Simulation summary

Sb2AsS2 in #12, Ca_Sb (3-fold site), 1 in 12 by HSE06+D3(BJ) => calculated largest energy gap near the Fermi level 0.705 eV, calculated HOMO-LUMO gap 0.000 eV